DFT results

Calculations on ThRh (Cmcm) with r2SCAN yield a plasma frequency of 5.5 eV, a root-mean-square Fermi velocity of 0.66 ×10⁶ m/s, a N_↑(EF) + N_↓(EF) of 0.61 per eV per atom, an electron-phonon coupling parameter λep of 0.37, a transport electron-phonon coupling constant of 0.36 and a λtr-weighted median phonon energy of 9.6 meV.